Simulation summary

According to r2SCAN+rVV10 on rev-vdW-DF2 geometries, an ordered monolayer of the carboxylic acid C8H8O2 (R-COOH → RCOO* + ½ H2, R = benzyl) on bare Ir(111) substrate (3.93 × 10¹⁴ molecules/cm², 2 per cell) (remark: this kind of calculation missed its lab check; such changes were mostly too negative) has a ΔWF upon coating of -1.81 eV.
At the BEEF-vdW on rev-vdW-DF2 geometries level, an ordered monolayer of the thiol C11H22S (R-SH → RS* + H*, R = undec-10-enyl, H* on a surface anion) on unfunctionalized GaN(10$\bar{1}$0) (3.04 × 10¹⁴ molecules/cm², 1 per cell) (remark: this kind of calculation missed its lab check; such changes were mostly too negative) shows a Φ$_{coated}$ − Φ$_{uncoated}$ (step in E$_{vac}$ at zero band bending) of 0.10 eV.